Simulation summary

The Y<sub>Hf</sub>-Zr<sub>Hf</sub> complex in monoclinic HfO<sub>2</sub> (space group P2<sub>1</sub>/c, #14) (charge state 0, total spin 1/2, approximate point group C1) was studied in r²SCAN on HSE06 geometries, where its net unpaired spin on all hafnium atoms combined equals -0.04 electrons, its net unpaired spin on all oxygen atoms combined equals 1.05 electrons, its net unpaired spin on all yttrium atoms combined equals -0.01 electrons and its net unpaired spin on all zirconium atoms combined equals 0.00 electrons.